DFT results

rhombohedral ZnMnPCl (R3m), freestanding sheet, 2 ML by PBE+D3(BJ) (remark: not the ground state) → maximum site-projected spin moment 4.136 μB